Calculations on CoRhAl2 (P4/mmm) with DFT (r2SCAN) yield a field gradient Vzz (Co) of -0.50 ×10²¹ V/m², a field gradient's asymmetry (Co) of 0.00, a quadrupole coupling size (Co) of 5.12 MHz, a highest NQR line (Co) of 1.10 MHz, a field gradient Vzz (Rh) of 0.82 ×10²¹ V/m² and a field gradient's asymmetry (Rh) of 0.00.
With r²SCAN+rVV10, we obtain for Al1 Se1 (C2/m) a field gradient Vzz (Al) of -3.73 ×10²¹ V/m², a field gradient's asymmetry (Al) of 0.16, a quadrupole coupling size (Al) of 13.2 MHz, a highest NQR line (Al) of 3.94 MHz, a field gradient Vzz (Se) of -4.36 ×10²¹ V/m² and a field gradient's asymmetry (Se) of 0.58.
With DFT (r2SCAN), we obtain for Cu2 Sn1 Sr2 (Immm) a field gradient Vzz (Sr) of 2.94 ×10²¹ V/m², a field gradient's asymmetry (Sr) of 0.48, a quadrupole coupling size (Sr) of 21.7 MHz, a highest NQR line (Sr) of 3.55 MHz, a field gradient Vzz (Cu) of 8.02 ×10²¹ V/m² and a field gradient's asymmetry (Cu) of 0.04.
With r²SCAN+rVV10, we obtain for C$_{9}$H$_{9}$Cl$_{2}$N$_{3}$O$_{3}$S (P$\bar{1}$) a field gradient Vzz (S) of 1.00 ×10²¹ V/m², a field gradient's asymmetry (S) of 0.98, a quadrupole coupling size (S) of 1.67 MHz and a highest NQR line (S) of 0.958 MHz.